Relaxed structures from a DFT study of an O vacancy near the interface of orthorhombic HfO2(100) on amorphous Al2O3

They can include metastable forms and reference structures, such as a clean host or a free molecule. Learned potentials proposed many of the starting structures, and made any amorphous part.

A periodic cell (Al54Hf50O180), relaxed in HSE06:
284
Lattice="11.2608 0 0 0.0512 11.2991 0 0 0 24.4026" pbc="T T T"
O 7.098 3.938 0.026
O 6.257 1.53 0.1
O 3.619 8.156 0.103
O 7.415 8.817 0.136
O 4.47 10.744 0.094
O 1.372 3.411 0.164
O 4.701 4.485 0.241
O 8.581 6.135 0.15
O 10.051 10.048 0.359
O 8.999 2.21 0.514
O 11.093 6.462 0.527
O 1.81 10.964 0.532
Hf 6.387 10.985 0.965
Hf 1.902 1.668 1.12
Hf 8.832 4.259 1.128
Hf 4.14 6.375 1.054
Hf 11.059 8.332 1.205
Hf 1.071 5.073 1.416
Hf 9.845 0.629 1.538
Hf 5.537 2.999 1.453
Hf 7.516 7.23 1.483
Hf 3.23 9.696 1.454
O 3.77 1.808 1.809
O 8.15 10.923 1.962
O 10.597 4.055 2.086
O 1.537 8.557 2.068
O 5.91 6.194 2.23
O 9.422 7.921 2.39
O 0.433 1.157 2.481
O 7.301 3.408 2.541
O 2.806 5.636 2.514
O 5.08 10.172 2.453
O 6.04 1.205 2.699
O 3.853 7.971 2.718
O 1.633 3.391 2.762
O 8.332 5.67 2.765
O 10.557 10.237 2.833
O 0.401 6.368 3.121
O 7.094 8.535 3.107
O 2.659 10.887 3.131
O 9.381 1.757 3.223
O 4.888 3.935 3.201
Hf 4.335 0.632 3.715
Hf 8.795 9.626 3.687
Hf 11.113 2.885 3.759
Hf 6.582 5.109 3.832
Hf 2.118 7.399 3.773
Hf 7.538 1.827 4.067
Hf 3.074 4.07 4.099
Hf 9.852 6.335 4.062
Hf 5.319 8.604 4.084
Hf 0.815 10.855 4.094
O 3.178 2.011 4.623
O 7.705 11.062 4.627
O 9.967 4.312 4.664
O 5.437 6.572 4.699
O 0.959 8.82 4.651
O 0.16 1.29 5.114
O 2.416 5.812 5.113
O 9.192 8.079 5.063
O 4.685 10.354 5.099
O 6.915 3.53 5.165
O 5.784 1.29 5.353
O 1.31 3.539 5.379
O 8.065 5.808 5.353
O 3.551 8.087 5.36
O 10.334 10.332 5.403
O 8.798 2.022 5.828
O 4.322 4.279 5.837
O 11.074 6.548 5.813
O 6.592 8.82 5.806
O 2.087 11.053 5.834
Hf 1.943 1.785 6.384
Hf 8.708 4.067 6.39
Hf 4.211 6.334 6.389
Hf 10.965 8.596 6.376
Hf 6.487 10.854 6.37
Hf 9.939 0.61 6.71
Hf 5.473 2.855 6.732
Hf 0.958 5.119 6.712
Hf 7.733 7.385 6.702
Hf 3.248 9.652 6.729
O 3.764 1.698 7.294
O 10.532 3.958 7.294
O 6.053 6.227 7.251
O 1.527 8.54 7.289
O 8.284 10.769 7.301
O 0.465 1.111 7.716
O 7.242 3.398 7.746
O 2.73 5.641 7.694
O 9.5 7.921 7.74
O 5.043 10.162 7.774
O 6.125 1.136 8.01
O 1.61 3.369 8.025
O 8.42 5.64 7.961
O 3.891 7.912 7.974
O 10.617 10.153 7.997
O 0.392 6.253 8.447
O 9.377 1.743 8.478
O 4.895 3.955 8.48
O 7.16 8.47 8.451
O 2.697 10.748 8.494
Hf 4.377 0.564 9.024
Hf 11.07 2.84 9.02
Hf 6.606 5.123 8.99
Hf 2.121 7.346 8.982
Hf 8.828 9.664 9.048
Hf 9.848 6.351 9.337
Hf 0.831 10.758 9.284
Hf 7.576 1.825 9.407
Hf 3.093 3.983 9.351
Hf 5.371 8.53 9.387
O 5.352 6.49 9.818
O 3.187 1.944 9.921
O 0.937 8.752 9.906
O 10.029 4.326 9.984
O 7.689 11.1 9.96
O 2.442 5.711 10.22
O 0.195 1.185 10.278
O 6.983 3.566 10.335
O 9.262 8.08 10.391
O 8.029 5.846 10.517
O 4.726 10.294 10.483
O 3.512 8.025 10.632
O 10.272 10.377 10.596
O 5.716 1.324 10.686
O 1.302 3.457 10.693
O 6.73 8.842 11.003
O 8.842 2.009 11.154
O 4.333 4.216 11.214
O 11.066 6.575 11.173
O 2.095 10.875 11.176
Hf 1.867 1.55 11.493
Hf 8.588 4.129 11.628
Hf 4.081 6.252 11.602
Hf 11.011 8.7 11.622
Hf 6.488 10.805 11.679
Hf 0.791 5.018 11.883
Hf 7.835 7.372 11.94
Hf 9.967 0.597 12.147
Hf 3.376 9.501 12.092
Hf 5.312 2.718 12.195
O 5.878 6.774 12.334
O 10.397 4.078 12.639
O 3.393 1.949 12.733
O 2.356 5.889 12.707
O 8.39 10.622 12.671
O 1.489 8.49 12.761
O 0.395 1.615 12.901
O 7.084 3.37 12.945
O 8.297 5.669 13.074
O 9.636 8.043 13.089
O 11.057 10.295 13.078
O 6.09 0.914 13.18
O 5.188 9.772 13.16
O 3.801 7.676 13.396
O 7.356 8.205 13.813
O 9.393 1.925 13.892
Al 10.925 2.94 13.927
O 1.358 3.85 13.871
Al 5.603 7.744 13.878
O 2.85 10.396 13.875
Al 2.099 7.125 14.017
Al 8.636 9.463 14.049
O 4.398 3.752 14.118
Al 2.869 2.865 14.161
Al 1.181 9.87 14.166
Al 7.892 2.697 14.339
O 0.309 6.328 14.428
Al 7.659 5.695 14.719
Al 10.135 7.314 14.697
Al 6.362 0.323 14.807
O 5.908 6.036 14.781
Al 4.189 9.908 14.985
Al 4.455 5.125 15.179
O 7.74 10.502 15.23
O 2.747 5.782 15.328
O 1.572 8.384 15.26
O 8.075 4.101 15.404
Al 0.964 4.927 15.376
O 9.994 9.006 15.356
O 6.959 1.8 15.475
O 2.295 2.105 15.537
O 5.233 8.479 15.471
O 10.771 3.823 15.571
O 0.757 10.934 15.602
O 8.887 6.566 15.704
O 5.035 11.28 15.782
Al 1.618 0.899 16.496
O 3.213 9.908 16.504
Al 10.955 9.921 16.551
Al 9.345 3.932 16.654
O 4.417 4.851 16.931
Al 2.193 8.607 16.917
Al 8.153 10.251 16.927
Al 6.071 8.104 16.986
Al 7.287 1.97 17.17
O 1.153 5.219 17.194
O 9.031 2.289 17.299
O 7.81 8.579 17.293
Al 2.906 5.644 17.45
O 6.615 6.419 17.408
O 9.751 10.831 17.41
Al 4.315 10.958 17.474
Al 8.52 6.844 17.618
O 7.232 0.277 17.726
O 0.424 1.357 17.744
O 3.088 7.363 17.737
O 2.769 0.655 17.833
O 0.709 9.143 17.778
O 6.408 3.193 17.905
Al 5.904 4.83 17.893
O 5.322 9.387 17.917
O 8.966 5.051 17.964
O 10.274 7.142 18.228
Al 10.025 1.137 18.268
Al 0.207 5.849 18.561
O 5.016 0.267 19.015
Al 1.61 1.105 19.142
O 3.092 5.349 19.273
Al 11.293 8.324 19.272
Al 6.861 0.107 19.448
O 1.208 6.998 19.451
Al 4.995 9.233 19.62
O 1.662 2.864 19.712
O 5.812 4.929 19.654
O 7.941 6.773 19.708
Al 3.049 7.245 19.723
O 10.161 2.148 19.78
O 10.809 4.756 19.766
O 4.969 7.481 19.841
O 3.207 9.195 19.824
O 8.79 0.213 19.903
Al 9.001 5.133 19.934
O 0.508 11.147 19.939
O 9.774 8.874 20.121
Al 3.039 3.89 20.214
O 6.794 1.624 20.348
O 4.422 2.831 20.286
O 8.073 3.709 20.312
Al 6.263 6.444 20.325
Al 4.383 1.087 20.422
Al 0.088 3.23 20.403
Al 6.236 3.367 20.437
O 6.423 9.998 20.381
O 2.705 0.576 20.494
Al 8.57 1.995 20.62
Al 10.209 10.553 20.634
Al 2.035 10.223 20.721
O 0.807 8.924 20.95
Al 8.867 7.654 21.108
O 9.286 5.976 21.557
O 3.014 7.176 21.786
O 4.94 0.36 21.95
O 2.519 4.293 21.915
O 0.214 2.783 22.11
O 6.331 6.241 22.064
O 7.734 8.623 22.056
Al 6.328 10.371 22.155
O 6.173 3.507 22.259
O 8.699 2.054 22.398
O 0.476 6.33 22.432
Al 0.298 8.085 22.391
O 2.742 10.095 22.405
O 10.255 10.545 22.384
O 5.259 8.911 22.495
Al 2.138 5.896 22.632
Al 3.57 8.554 22.779
Al 1.784 2.997 22.902
O 9.858 7.968 22.907
Al 3.613 0.162 23.104
Al 6.514 7.788 23.072
Al 7.23 2.483 23.339
Al 10.024 6.007 23.28
Al 8.841 9.532 23.35
O 2.715 1.624 23.409
Al 10.149 2.486 23.412
Al 6.026 4.971 23.385
O 9.994 4.24 23.768
O 0.834 8.916 23.815
Al 0.271 10.656 23.787
O 11.121 1.107 24.201
O 5.918 6.7 24.327
O 2.434 5.822 24.357

A periodic cell (Al108Hf100O361, charge +2), relaxed in HSE06:
569
Lattice="11.312 11.2991 0 -11.2096 11.2991 0 0 0 24.4026" pbc="T T T"
O 1.361 3.383 0.141
O -7.642 8.143 0.13
O 3.608 8.141 0.114
O -3.74 8.607 0.095
O 7.489 8.961 0.066
O -6.753 10.748 0.093
O 4.544 10.681 0.117
O 6.365 12.703 0.078
O -5.013 12.938 0.054
O 1.446 14.662 0.141
O 7.116 15.19 0.061
O -2.622 17.494 0.113
O -2.68 6.041 0.161
O -6.458 15.857 0.22
O 4.728 15.734 0.252
O -1.206 10.017 0.378
O -1.098 21.275 0.417
O -0.179 6.423 0.515
O -9.413 10.94 0.532
O 1.827 10.937 0.516
O 9.044 13.458 0.516
O -0.115 17.72 0.495
O -2.178 13.52 0.552
Hf -4.853 11.113 0.926
Hf -2.423 4.202 1.143
Hf 4.141 6.384 1.075
Hf 1.961 12.929 1.117
Hf -9.282 12.963 1.117
Hf -2.36 15.572 1.125
Hf 4.198 17.658 1.065
Hf -0.21 8.288 1.198
Hf 6.318 11.038 1.253
Hf -0.085 19.531 1.294
Hf 1.08 5.054 1.413
Hf -5.666 14.36 1.447
Hf 1.143 16.335 1.397
Hf -3.721 7.168 1.501
Hf -7.964 9.703 1.476
Hf 3.202 9.683 1.469
Hf -1.359 11.911 1.549
Hf 5.571 14.292 1.461
Hf -3.671 18.559 1.507
Hf 9.94 11.919 1.579
O -7.418 13.145 1.792
O 3.839 13.054 1.795
O -3.116 10.907 1.955
O 8.179 10.932 1.97
O -0.65 4.024 2.073
O 1.526 8.544 2.062
O -0.598 15.377 2.091
O 1.648 19.903 2.097
O -5.348 6.139 2.223
O 5.933 6.223 2.236
O -1.827 7.883 2.407
O -1.796 19.251 2.401
O 0.468 1.155 2.491
O 2.813 5.638 2.513
O -6.137 10.203 2.464
O 5.003 10.184 2.547
O 0.489 12.452 2.48
O -3.891 14.746 2.528
O 2.843 16.939 2.524
O 7.342 14.66 2.553
O -7.365 7.966 2.722
O 3.848 7.972 2.728
O -5.145 12.548 2.665
O 6.074 12.473 2.739
O -2.868 17.01 2.743
O 1.649 3.393 2.755
O -2.918 5.617 2.783
O 1.695 14.683 2.752
O -0.722 10.24 2.852
O -0.648 21.561 2.876
O 0.435 17.786 3.039
O 0.405 6.351 3.113
O -4.158 8.497 3.106
O 7.065 8.61 3.058
O -8.569 10.911 3.131
O 2.628 10.893 3.139
O -1.819 13.058 3.226
O 9.452 13.064 3.229
O 4.927 15.204 3.189
O -6.311 15.268 3.201
Hf -2.484 9.618 3.687
Hf 8.816 9.637 3.726
Hf -6.842 11.946 3.714
Hf -0.126 2.891 3.771
Hf -4.682 5.098 3.848
Hf 2.108 7.394 3.782
Hf 4.335 11.928 3.789
Hf -0.091 14.181 3.761
Hf -4.612 16.422 3.838
Hf 2.201 18.721 3.781
Hf 3.083 4.074 4.105
Hf -1.406 6.333 4.07
Hf -5.918 8.622 4.091
Hf 5.31 8.594 4.122
Hf -10.411 10.861 4.107
Hf 0.794 10.855 4.114
Hf -3.657 13.138 4.069
Hf 7.618 13.134 4.107
Hf 3.118 15.384 4.109
Hf -1.344 17.64 4.072
O -3.555 11.07 4.619
O 7.705 11.075 4.632
O -8.018 13.317 4.62
O 3.205 13.329 4.633
O -1.283 4.306 4.668
O -5.815 6.575 4.695
O 5.447 6.58 4.705
O 0.957 8.82 4.653
O -1.234 15.622 4.65
O 1.028 20.129 4.661
O 0.168 1.291 5.12
O 2.42 5.813 5.115
O -2.068 8.082 5.071
O -6.566 10.371 5.106
O 4.673 10.353 5.138
O 0.206 12.6 5.123
O 2.461 17.125 5.111
O -2.016 19.377 5.064
O -4.287 14.84 5.159
O 6.969 14.828 5.178
O -5.412 12.603 5.339
O -3.135 17.114 5.344
O 1.32 3.541 5.376
O -3.191 5.808 5.356
O -7.694 8.098 5.358
O 3.551 8.086 5.367
O -0.923 10.336 5.421
O 10.337 10.329 5.417
O 5.827 12.592 5.361
O 1.358 14.851 5.374
O -0.18 6.55 5.809
O -4.656 8.832 5.806
O 6.609 8.828 5.795
O -9.164 11.06 5.841
O 2.092 11.066 5.834
O -2.41 13.33 5.828
O 8.856 13.324 5.832
O -6.882 15.584 5.837
O 4.381 15.588 5.823
O -0.121 17.853 5.793
Hf -2.545 4.078 6.403
Hf 4.209 6.334 6.402
Hf -0.3 8.598 6.385
Hf -4.771 10.868 6.374
Hf 6.487 10.863 6.391
Hf -9.256 13.091 6.391
Hf 1.981 13.096 6.403
Hf -2.498 15.372 6.394
Hf 4.272 17.643 6.392
Hf -0.231 19.901 6.387
Hf 0.961 5.121 6.717
Hf -3.521 7.39 6.706
Hf -7.998 9.661 6.738
Hf 3.241 9.658 6.746
Hf -1.275 11.914 6.722
Hf 10.005 11.91 6.723
Hf -5.732 14.162 6.734
Hf 5.523 14.163 6.744
Hf 1.015 16.426 6.721
Hf -3.47 18.687 6.712
O -5.203 6.231 7.248
O 6.058 6.235 7.248
O -0.721 3.96 7.295
O 1.524 8.547 7.292
O -2.977 10.776 7.305
O 8.29 10.776 7.301
O -7.435 13.001 7.291
O 3.812 13.008 7.292
O -0.674 15.267 7.29
O 1.589 19.847 7.29
O 0.478 1.114 7.722
O 2.732 5.644 7.697
O -1.758 7.924 7.746
O 0.513 12.415 7.724
O -3.963 14.708 7.744
O 7.298 14.701 7.749
O 2.79 16.946 7.693
O -1.701 19.225 7.739
O -6.206 10.17 7.78
O 5.046 10.164 7.783
O 1.615 3.373 8.022
O -2.836 5.644 7.96
O -7.362 7.92 7.972
O 3.889 7.916 7.973
O -0.648 10.16 8.007
O -5.079 12.445 8.006
O 6.176 12.439 8.005
O 1.66 14.677 8.024
O -2.785 16.948 7.956
O -0.585 21.459 8.002
O 0.392 6.258 8.444
O 7.164 8.478 8.444
O 0.447 17.566 8.44
O -4.098 8.472 8.452
O -8.554 10.752 8.498
O 2.694 10.757 8.495
O 9.435 13.048 8.475
O -1.834 13.056 8.479
O -6.312 15.26 8.476
O 4.947 15.263 8.476
Hf -0.185 2.846 9.026
Hf -4.653 5.133 8.993
Hf 2.117 7.353 8.986
Hf -6.826 11.871 9.029
Hf 4.425 11.873 9.027
Hf -0.142 14.148 9.027
Hf -4.602 16.429 8.991
Hf 2.18 18.655 8.985
Hf -2.435 9.672 9.057
Hf 8.833 9.672 9.052
Hf -1.41 6.36 9.34
Hf -10.42 10.767 9.291
Hf 0.827 10.767 9.293
Hf -1.356 17.658 9.339
Hf 3.097 3.987 9.352
Hf -5.883 8.539 9.392
Hf 5.373 8.534 9.384
Hf -3.633 13.133 9.412
Hf 7.632 13.134 9.404
Hf 3.146 15.291 9.355
O -5.908 6.498 9.816
O 5.349 6.495 9.808
O 0.935 8.76 9.909
O -8.024 13.247 9.916
O 3.234 13.252 9.92
O 0.994 20.058 9.907
O -1.231 4.335 9.979
O -3.57 11.112 9.963
O 7.692 11.11 9.951
O -1.181 15.635 9.98
O 2.436 5.716 10.221
O 2.489 17.02 10.222
O 0.194 1.192 10.284
O 0.24 12.497 10.283
O -4.23 14.874 10.338
O 7.032 14.874 10.331
O -1.998 8.089 10.396
O -1.943 19.387 10.391
O -3.231 5.858 10.514
O -6.532 10.303 10.488
O 4.722 10.3 10.476
O -3.177 17.154 10.512
O -7.745 8.033 10.632
O 3.51 8.029 10.621
O -0.99 10.388 10.603
O 10.278 10.383 10.597
O 1.304 3.461 10.69
O -5.491 12.631 10.687
O 5.766 12.631 10.671
O 1.354 14.766 10.694
O -4.523 8.856 11.004
O 6.735 8.85 10.991
O 8.896 13.319 11.146
O -0.195 6.584 11.169
O -9.167 10.883 11.178
O 2.087 10.887 11.168
O -2.367 13.319 11.157
O -6.877 15.523 11.202
O 4.383 15.527 11.203
O -0.142 17.884 11.172
Hf -9.34 12.859 11.498
Hf 1.913 12.861 11.497
Hf -2.671 4.14 11.623
Hf 4.078 6.257 11.594
Hf -0.253 8.71 11.626
Hf -2.619 15.438 11.63
Hf 4.135 17.56 11.602
Hf -0.192 20.009 11.623
Hf -4.769 10.818 11.685
Hf 6.487 10.813 11.664
Hf 0.793 5.029 11.875
Hf -3.42 7.384 11.941
Hf 0.848 16.33 11.884
Hf -3.365 18.682 11.931
Hf -7.88 9.512 12.09
Hf 3.365 9.509 12.072
Hf 10.02 11.908 12.139
Hf -1.246 11.906 12.154
Hf -5.889 14.035 12.19
Hf 5.363 14.028 12.18
O -5.381 6.793 12.329
O 5.884 6.783 12.312
O -0.859 4.089 12.628
O -0.808 15.39 12.635
O 2.358 5.884 12.71
O -2.872 10.628 12.679
O 8.39 10.631 12.654
O -7.806 13.261 12.724
O 3.446 13.262 12.724
O 2.412 17.197 12.713
O 1.486 8.495 12.753
O 1.544 19.803 12.762
O 0.394 1.621 12.903
O 0.441 12.924 12.907
O -4.123 14.689 12.945
O 7.131 14.682 12.927
O -2.961 5.681 13.066
O -1.619 8.053 13.102
O 5.182 9.776 13.135
O -0.209 10.304 13.086
O -2.903 16.986 13.068
O -1.563 19.358 13.099
O -0.158 21.604 13.087
O -6.065 9.781 13.161
O -5.104 12.231 13.187
O 6.145 12.222 13.16
O -7.461 7.693 13.396
O 3.795 7.681 13.371
Al 5.601 7.764 13.833
O -3.896 8.203 13.829
O 7.362 8.217 13.804
O -1.875 1.944 13.884
Al -0.341 2.954 13.917
O 1.363 3.842 13.884
Al -5.658 7.761 13.872
O -8.404 10.412 13.872
O 2.841 10.409 13.853
O -1.824 13.245 13.9
Al -0.289 14.256 13.926
O 1.411 15.155 13.882
Al 2.094 7.133 14.005
Al 8.649 9.476 14.028
Al 2.153 18.438 14.017
Al -2.62 9.471 14.058
O -6.799 15.078 14.095
O 4.454 15.07 14.104
Al 1.178 9.88 14.165
Al -8.319 14.179 14.154
Al 2.931 14.177 14.155
Al 1.24 21.184 14.16
Al -3.329 14.014 14.346
Al 7.933 14.015 14.325
O 0.315 6.336 14.419
O 0.369 17.643 14.428
Al -3.611 5.733 14.704
Al -1.118 7.323 14.709
Al -3.551 17.024 14.705
Al -1.062 18.633 14.705
O -5.36 6.062 14.778
O 5.911 6.066 14.77
Al -4.833 11.64 14.814
Al 6.421 11.633 14.782
Al 4.184 9.914 14.946
Al -7.06 9.921 14.975
Al 4.465 5.144 15.167
O -3.503 10.524 15.244
O 7.758 10.525 15.211
Al 4.511 16.435 15.175
O 2.75 5.786 15.335
O 1.562 8.388 15.252
O 2.802 17.092 15.338
O 1.617 19.697 15.264
O -3.229 4.13 15.381
Al 0.964 4.935 15.366
O 5.227 8.489 15.414
O -1.272 9.014 15.379
O -3.163 15.431 15.401
Al 1.019 16.24 15.375
O -1.219 20.327 15.381
O -0.507 3.859 15.547
O -6.021 8.495 15.465
O -4.261 13.123 15.495
O 6.997 13.113 15.458
O -8.827 13.394 15.539
O 2.384 13.399 15.531
O -10.484 10.949 15.605
O 0.756 10.941 15.609
O -0.45 15.156 15.565
O -2.359 6.552 15.715
O 5.036 11.286 15.743
O -2.308 17.87 15.708
O -6.206 11.28 15.787
O -8.04 9.914 16.495
O 3.192 9.92 16.464
Al -9.512 12.184 16.479
Al 1.705 12.193 16.482
Al -1.941 4.016 16.6
Al -0.296 9.924 16.564
Al -1.881 15.293 16.628
Al -0.221 21.227 16.554
O 4.438 4.863 16.922
Al 6.111 8.106 16.887
Al 2.192 8.605 16.908
Al -3.084 10.271 16.939
Al 8.207 10.269 16.891
O 4.482 16.151 16.929
Al 2.26 19.906 16.916
Al -5.171 8.113 16.965
Al 7.351 13.295 17.142
O -2.213 2.344 17.196
O 1.144 5.196 17.19
Al -3.923 13.292 17.187
O 1.207 16.514 17.198
O -3.437 8.596 17.301
O 7.83 8.605 17.264
O -2.172 13.638 17.255
Al 2.9 5.624 17.426
O -4.647 6.435 17.408
O -1.483 10.866 17.435
O 9.795 10.875 17.422
Al 4.317 10.971 17.41
Al 2.963 16.934 17.441
O -4.581 17.741 17.388
Al -6.918 10.951 17.471
Al -2.748 6.852 17.648
Al -2.686 18.169 17.619
O 0.508 1.397 17.713
O 3.048 7.343 17.743
O 7.363 11.602 17.714
O 0.535 12.68 17.738
O 0.706 9.124 17.787
O 5.285 9.36 17.78
O -3.928 11.603 17.758
O -8.409 11.927 17.849
O 2.845 11.947 17.827
O 3.128 18.652 17.751
O 0.772 20.438 17.789
O -5.944 9.372 17.906
O 6.472 14.492 17.913
Al 5.971 16.133 17.888
Al -5.291 16.151 17.89
O -2.347 5.046 17.974
O -4.797 14.501 17.965
O -2.286 16.371 17.975
Al -1.159 1.242 18.079
O -0.986 7.106 18.24
Al -1.131 12.515 18.156
O -0.928 18.424 18.248
Al 0.193 5.796 18.571
Al 0.272 17.127 18.578
O 5.093 11.542 18.948
O -6.165 11.573 18.998
Al -9.56 12.365 19.153
Al 1.713 12.372 19.157
O 3.07 5.298 19.257
Al 0.036 8.29 19.278
O 3.136 16.619 19.273
Al 0.093 19.615 19.276
Al 4.882 9.122 19.419
Al 6.914 11.357 19.392
O 1.176 6.937 19.487
Al -4.339 11.391 19.471
O 1.253 18.278 19.482
Al -6.293 9.192 19.592
O -1.178 2.004 19.718
O 1.631 2.806 19.734
O -0.491 4.656 19.733
O -3.326 6.778 19.707
Al 2.997 7.172 19.726
O 1.716 14.114 19.741
O -0.406 15.991 19.738
O 5.886 16.219 19.656
O -5.372 16.259 19.658
O -3.299 18.16 19.703
Al 3.091 18.515 19.728
O 4.906 7.424 19.825
O 3.153 9.149 19.77
O -8.067 9.166 19.829
O -1.076 13.365 19.752
Al -2.286 5.093 19.935
O -6.31 7.451 19.861
Al -2.21 16.408 19.908
O -10.737 11.146 19.985
O 0.554 11.148 19.987
O -1.468 8.861 20.121
O 6.371 9.81 20.116
O -2.513 11.442 20.077
O -1.424 20.187 20.107
Al 3.005 3.848 20.215
O 8.663 11.376 20.168
Al 3.086 15.159 20.216
O -3.18 3.635 20.335
Al -4.993 6.438 20.331
Al 6.262 6.476 20.324
O 6.755 12.881 20.321
O -6.793 14.124 20.29
O 4.478 14.111 20.303
O -3.122 14.971 20.29
Al 0.019 3.116 20.365
O -4.879 9.96 20.351
Al -6.771 12.372 20.431
Al 4.537 12.363 20.391
O -4.461 12.916 20.386
Al 0.117 14.458 20.388
Al -4.974 14.674 20.389
Al 6.284 14.656 20.436
O -8.455 11.841 20.507
O 2.857 11.828 20.494
Al -2.663 13.243 20.637
Al 8.555 13.19 20.633
Al -9.215 10.205 20.741
Al 2.051 10.2 20.728
Al -1.05 10.546 20.65
Al 10.197 10.558 20.666
O 0.825 8.896 20.964
O 0.855 20.213 20.967
Al -2.397 7.657 21.116
Al -2.353 18.995 21.074
O -1.986 5.953 21.539
O -1.934 17.285 21.499
O 3.006 7.112 21.788
Al 6.198 10.053 21.79
O 3.047 18.447 21.807
O 2.471 4.246 21.912
O 5.151 11.498 21.927
O 2.577 15.549 21.92
O -3.55 8.674 22.021
O -6.226 11.593 21.96
O 0.158 2.683 22.08
O -4.872 6.21 22.065
O 7.74 9.003 22.083
Al -4.959 10.241 22.101
O 0.258 14.03 22.104
O -4.715 17.676 22.074
O -5.034 14.92 22.217
O 6.224 14.778 22.27
O 0.456 6.296 22.435
Al 0.27 8.054 22.386
O -8.511 10.056 22.427
O 2.814 10.055 22.394
O -1.008 10.515 22.401
O 10.246 10.518 22.444
O 8.696 13.232 22.42
O -2.534 13.371 22.413
O 0.522 17.571 22.419
Al 0.388 19.322 22.378
O 5.247 8.803 22.495
Al 2.111 5.842 22.641
O -5.988 8.846 22.552
Al 2.19 17.141 22.635
Al -7.685 8.511 22.806
Al 3.532 8.48 22.791
O -1.381 19.219 22.789
Al 1.735 2.936 22.874
O -1.435 7.936 22.889
Al 1.853 14.22 22.876
Al -4.693 7.731 23.098
Al 6.598 7.859 23.146
Al -7.58 11.436 23.097
Al 3.758 11.399 23.11
Al -1.189 17.26 23.234
Al -1.256 5.951 23.267
Al -4.022 13.854 23.282
Al -1.137 2.415 23.412
Al 9.068 9.421 23.414
Al -2.449 9.524 23.39
O -3.869 10.809 23.407
O -8.502 12.889 23.389
O 2.839 12.867 23.373
Al -1.07 13.761 23.422
Al 7.277 13.775 23.368
Al 6.067 16.244 23.398
Al -5.118 16.356 23.382
O -1.298 4.172 23.739
O -1.224 15.526 23.749
O 0.833 8.886 23.803
Al 0.251 10.623 23.785
O 0.859 20.136 23.833
Al 0.392 21.907 23.847
O -0.137 1.058 24.222
O -0.086 12.377 24.204
O -5.379 6.632 24.31
O 2.438 5.805 24.363
O 5.962 6.779 24.357
O -4.072 15.286 24.4
O 2.491 17.1 24.358
